First-principles data

Q: What does r2SCAN give for a Zn atom (bonded to 4 O; 3.54 Å from the defect) at an O vacancy (charge 0; the missing O was bonded to 1 In, 1 Ga and 1 Zn; nearest metals Ga at 1.4 Å, Zn at 1.6 Å, In at 2.4 Å, Ga at 3.1 Å and In at 3.4 Å) in amorphous In-Ga-Zn oxide (In:Ga:Zn = 1:3:2) (remark: not checked against measurements; a learned potential made the glass; with the core hole its sign may differ)?
A: The initial-state Zn 1s binding-energy shift (relative to its element's mean in the defect-free film) is -0.04 eV and the initial-state Zn 1s binding-energy shift (relative to the same atom without the defect) is 0.14 eV.

Task: estimate the rev-vdW-DF2 with HSE06 band edges result for germanium-site lead in tetragonal germanium dioxide (using elemental reference phases for the atomic chemical potentials) (remark: not checked against measurements).
Answer: formation energy with Fermi level in mid gap 4.42 eV and most stable charge with Fermi level in mid gap 0.00 e

Q: What does HSE06 give for antimony replacing a dangling-bond silicon atom back-bonded to three carbon atoms close to the interface of SiO2 with the polar surfaces of 4H-SiC (d = 0.8 Å into 4H-SiC, interface 1: SiO2/Si-face 4H-SiC(0001)) (remark: one site in one model)?
A: The net spin moment (charge state +2) is 0.00 μB, the length of the Sb atom's shortest bond, to C (charge state +2) is 2.045 Å and the intrinsic atomic orbital (IAO) charge of the Sb atom (charge state +2) is 1.51 e.

Q: What does rev-vdW-DF2 give for interstitial oxygen just below the Al/Ir-terminated (110) surface of IrAl (O coverage of 2.0 atoms/nm², most favorable site 2.15 to 4.3 Å beneath the surface) (remark: a whole plane shifted sideways, so it may depend on the slab's size)?
A: The height of O above the clean surface's top atoms is -3.24 Å, the distance from O to the nearest Al is 1.84 Å, the distance from O to the nearest Ir is 2.03 Å and the Bader charge of O is -1.40 e.

Q: What does transition-state theory on ωB97M-V//r²SCAN+rVV10 give for the reaction Ru(tmm)(CO)3 → Ru(tmm)(CO)2* + CO (Ru(tmm)(CO)3 = tricarbonyl(trimethylenemethane)ruthenium) at a full inhibitor layer of 2,2,6,6-tetramethyl-3,5-heptanedione (enol) (bound by Hthd + NH2* → C11H19O2* + NH3; 1.7 per nm²), less one molecule per cell, on amorphous Si3N4 with 4.3 NH2 and 4.3 NH per nm² (1.16 nm² cell, gas at 10 Pa) (remark: not checked against measurements; its edge-sharing tetrahedra may be unusually reactive; one patch of a glass that a learned potential made; the reference layer relaxed to a lower form; the slab has a lower form; with estimated vibrations)?
A: The Arrhenius activation energy of the reaction from the adsorbed state (250 °C) is 1.69 eV, the log10 of the rate constant of the reaction from the adsorbed state in s⁻¹ (250 °C) is -2.8, the log10 of the reverse rate constant in s⁻¹ (250 °C) is 5.8, the Arrhenius activation energy of desorption of the gaseous product (250 °C) is 0.19 eV, the log10 of the rate constant of desorption of the gaseous product in s⁻¹ (250 °C) is 12.4 and the log10 of the reaction probability per collision (250 °C) is -12.9.

Task: estimate the r²SCAN-D4/SMD//B3LYP-D4 result for Si–O bond cleavage in Si(OH)3-OSi(OH)F2 (a cluster model of SiO2) by OH⁻ in aqueous solution (plus 3 explicit H2O, etchant conc. 1 M, proceeding associatively) (remark: this method missed its lab check).
Answer: Gibbs energy barrier at 25 °C (largest rise from the reactants or any minimum reached first) 63.6 kJ/mol and log10 of the Eyring rate per bond in s⁻¹ (25 °C, 1 mol/L of etchant) 1.7

Task: estimate the HSE06-D3(BJ)//r²SCAN+rVV10 result for the etch reaction SrF2(s) + CH4(g) → SrF(CH3)(g) + HF(g) of bulk SrF2 in Fm-3m (remark: only r2SCAN+rVV10 has a lab check's verdict).
Answer: overall reaction energy per atom removed 7.25 eV

Q: What does transition-state theory with Eckart tunneling on ωB97M-V//ωB97X-D3(BJ) give for the reaction of AlCl3 with HCOOH to form Al(HCOO)Cl2 and HCl in the gas phase (remark: this method missed its lab check on rates; overstated, as the saddle lies below the reactants)?
A: The log10 of the rate constant in cm³ molecule⁻¹ s⁻¹ (100 °C, high-pressure limit) is -10.1, the log10 of the rate constant in cm³ molecule⁻¹ s⁻¹ (200 °C, high-pressure limit) is -10.8, the log10 of the rate constant in cm³ molecule⁻¹ s⁻¹ (300 °C, high-pressure limit) is -11.3 and the log10 of the rate constant in cm³ molecule⁻¹ s⁻¹ (400 °C, high-pressure limit) is -11.6.

Task: estimate the r²SCAN+rVV10 result for GaMe3 adsorbed on TiN(111), with a full layer of O in the places of the next N (undissociated, 1.08 molecules/nm²) (remark: an idealized termination; at best metastable, as a reacted form is lower in r2SCAN+rVV10).
Answer: shortest bond from adsorbate Ga to surface O 2.57 Å

Q: What does r²SCAN+rVV10//rev-vdW-DF2 give for SiHF3(ads) on Rh(211) (remark: the same calculation in rev-vdW-DF2 missed its lab check on binding energies; some starts fell apart, so it may be short-lived; the slab's lower magnetic state isn't used)?
A: The harmonic free energy of adsorption at 10 Pa (200 °C) is 0.72 eV, the harmonic free energy of adsorption at 10 Pa (300 °C) is 0.94 eV and the harmonic free energy of adsorption at 10 Pa (400 °C) is 1.15 eV.

Task: estimate the transition-state theory on r²SCAN+rVV10 result for the reaction HfCl4 → HfCl3* + Cl* at a full inhibitor layer of (dimethylamino)trimethylsilane (bound by SiMe3(NMe2) → SiC5H14N* + ½ H2; 2.0 per nm²) on bare Mo(110) (1.54 nm² cell, gas at 10 Pa) (remark: not checked against measurements; from a constrained structure, not a true saddle; other bonds change too; the inhibitors move aside, over an unknown barrier; the rate leaves out the wait in a deeper state, so may be far too fast; the top may be a constrained point on the way into the layer; with estimated vibrations).
Answer: Arrhenius activation energy of the reaction from the adsorbed state (250 °C) 0.26 eV, log10 of the prefactor of the reaction from the adsorbed state in s⁻¹ (250 °C) 12.1, log10 of the rate constant of the reaction from the adsorbed state in s⁻¹ (250 °C) 9.6, log10 of the reverse rate constant in s⁻¹ (250 °C) -3.6 and log10 of the reaction probability per collision (250 °C) -3.6

Q: What does HSE06 on r²SCAN geometries give for a Zn atom (bonded to 4 O; 2.48 Å from the defect) at interstitial H (charge +1; as a hydroxyl; nearest metals Zn at 2.5 Å, Zn at 2.7 Å, Zn at 2.8 Å, Ga at 2.8 Å and Ga at 3.1 Å) in amorphous Ga-Zn mixed oxide with a molar Ga-to-Zn ratio of 1:2 (remark: such values missed their lab check; a learned potential made the glass; includes a lasting rearrangement of the glass)?
A: The quadrupole coupling C_Q of ⁶⁷Zn is 16.3 MHz.